Simulation summary

| crystal | space group | system | method | remark | result |
|---|---|---|---|---|---|
| low-density a-InGaZnO4 (ρ = 5.24 g/cm³) | - | O atom (bonded to 1 In and 2 Ga; 3.34 Å from the defect) at interstitial H (charge +1; as a hydroxyl; nearest metals Ga at 2.5 Å, Ga at 2.6 Å, Zn at 2.6 Å, In at 2.7 Å and Ga at 2.9 Å) | DFT-r2SCAN | such values missed their lab check; a learned potential made the glass | oxygen-17 quadrupolar coupling C_Q 4.51 MHz; electric-field-gradient (EFG) asymmetry η 0.84 |
| Lu3Cu4Ge4 | No. 71 | r2SCAN-optimized geometry with lattice parameters a < b < c | PBEsol + Boltzmann transport with a constant relaxation time | the same calculation in r2SCAN missed its lab check on Hall coefficients for a constant mean free path; a component's sign depends on the scattering that is assumed; so anisotropic that a polycrystal's value can lie far from the mean | low-field Hall coefficient R0 for H ∥ a at T = 295 K 7.50 ×10⁻¹⁰ m³/C; low-field ordinary Hall constant at 295 K for a field applied along the b direction (positive if hole-like) -1.09 ×10⁻¹⁰ m³/C; ordinary Hall resistivity per unit field ρH/B at 295 K for weak B along c (negative for electron-like conduction) 9.17 ×10⁻¹⁰ m³/C; directionally averaged low-field Hall coefficient R0 at T = 295 K 5.19 ×10⁻¹⁰ m³/C |
| amorphous In-Ga-Zn oxide (In:Ga:Zn = 2:2:1) | - | In atom (bonded to 5 O at 2.12 to 2.26 Å), defect-free, quenched sample 2 | LAK on r2SCAN geometries | such values missed their lab check, which had only other elements; a learned potential made the glass | ¹¹⁵In quadrupolar coupling constant C_Q 229 MHz |
| gaseous NF2Br | - | name: bromodifluoroamine | r2SCAN-D4//ωB97X-D3(BJ) | this method's mean absolute error is over its lab check's limit | vertical ionization energy 11.20 eV |
| a-SiO2 with a surface OH coverage of 4.1 per nm² | - | reaction O-H* + ZrCl4 → O-ZrCl3* + HCl, supercell area of 1.45 nm² | r2SCAN+rVV10 | one patch of a glass that a learned potential made; the slab has a lower form | dTS(H–Cl) of the bond formed in the reaction 1.43 angstrom; dTS(Zr–O) of the bond formed in the reaction 2.12 angstrom; O–H separation at the saddle point for the bond that breaks 1.39 angstrom; Zr–Cl separation at the saddle point for the bond that breaks 2.81 angstrom; lower bound on the magnitude of the imaginary vibrational frequency at the transition state 364 cm-1; zero-point correction to the TS energy referenced to the separated reactants -0.09 eV |
| a-HfO2 with a surface OH coverage of 6.7 per nm² | - | (cyclopentadienyl)tris(dimethylamido)hafnium adsorbed on a full inhibitor layer of trichloro(propyl)silane (bound by Si(nPr)Cl3 + H* → SiC3H7Cl2* + HCl; 2.5 per nm²), supercell area 1.19 nm², p_gas = 10 Pa | transition-state theory on HSE06-D3(BJ)//r2SCAN+rVV10 | not checked against measurements; one patch of a glass that a learned potential made; with estimated vibrations | base-10 logarithm of the equilibrium fractional coverage of the intact adsorbate at 250 °C, without reactions -7.5 |
| Cu native-oxide surrogate, Cu2O(100) with 5.6 bridging OH per square nanometer | - | tetrakis(dimethylamido)hafnium adsorbed on a full inhibitor layer of butylphosphonic acid (bound by BuPO3H2 + OH* → PC4H10O3* + H2O; 5.6 per nm²), supercell area of 1.43 nm² | transition-state theory on optB88-vdW//r2SCAN+rVV10 | not checked against measurements; with estimated vibrations | log10(k_des/s⁻¹) for molecular desorption at 150 °C 11.4; log10(k_des/s⁻¹) for molecular desorption at 250 °C 12.9 |
| gaseous Y(OMe)2 | - | name: dimethoxoyttrium | ωB97M-V//ωB97X-D3(BJ) | not checked against measurements | vertical ionization energy 5.48 eV; adiabatic IP 5.41 eV; vertical electron affinity EA_v 0.72 eV; electron affinity E(optimized neutral) − E(optimized anion) 0.80 eV; E(neutral) − E(anion) at the anion's equilibrium geometry 0.81 eV |